Crystal & Symmetry & Theory & Result \\
\hline
silver iron oxide (AgFeO$_2$) & No. 33 & r²SCAN & enthalpy of formation -1.1 eV/atom \\
(01$\bar{1}$2)-oriented ordered Ge$_{0.125}$Si$_{0.875}$ surface & No. 166 & r²SCAN & work function φ 5.1 eV \\
ilmenite NaSbO$_3$ & - & derived from HSE06, and from the study of self-trapping (r²SCAN+rVV10, with the carrier's self-interaction removed) & computed band gap minus the self-trapped hole level depth 2.18 eV \\
calcium lead fluoride (Ca$_2$PbF$_6$) & No. 174 & r²SCAN+rVV10 & enthalpy of formation -3.7 eV/atom \\
Ba$_3$SrZrW$_3$O$_6$N$_6$ & No. 9 & r²SCAN+rVV10 & average volume per atom 14 A^3/atom \\
Co-Ga-Sn compound Co$_4$Ga$_3$Sn & No. 229 & r²SCAN+rVV10 & enthalpy of formation -0.1 eV/atom \\
Ti$_5$C$_4$O$_2$ & No. 12 & r²SCAN & shear elastic modulus 150 GPa; E 369 GPa \\
PtCr2O6 & P42/mnm & r²SCAN & enthalpy of formation -1.7 eV/atom \\
chalcopyrite CuBSe$_2$ & No. 122 & r²SCAN & bulk modulus B 98 GPa \\
Hf$_2$SbN$_2$ & No. 12 & r²SCAN & computed bandgap 0.0 eV \\
ordered SrSn$_{0.5}$Si$_{0.5}$N$_2$ & No. 4 & r²SCAN & shear elastic modulus 56 GPa; E 145 GPa \\
titanium gold carbide (Ti$_4$Au$_2$C$_3$) & No. 164 & r²SCAN & net magnetic moment μ 0.0 Bohr magnetons per atom \\